1. Ga₂AlAs₃ in P3m1: PBEsol (remark: doubtful) mean high-frequency relative permittivity 13.08, n_avg (long-wavelength limit, mean over directions) 3.617
2. RbBr in Pm-3m, +2% biaxial strain in the (001) plane: LDA mean high-frequency relative permittivity 3.118, n_avg (long-wavelength limit, mean over directions) 1.766, birefringence Δn (n_e − n_o) -0.003; vs measured: unstrained RbBr (Fm-3m): refractive index 1.553 (single crystal, at 589 nm, 298 K); unstrained RbBr (phase not stated): electronic permittivity 2.3 (from n squared)
3. AlSb in F-43m, +1.2% biaxial strain in the (111) plane: PBEsol (remark: doubtful) mean high-frequency relative permittivity 12.23, n_avg (long-wavelength limit, mean over directions) 3.497; vs measured: unstrained AlSb (F-43m): electronic permittivity 10.2 (optical dielectric constant); unstrained AlSb (zincblende, F-43m): refractive index 3.4 (300 K)
4. GaAlCO in P6₃mc: PBEsol (remark: doubtful) mean high-frequency relative permittivity 6.900, n_avg (long-wavelength limit, mean over directions) 2.627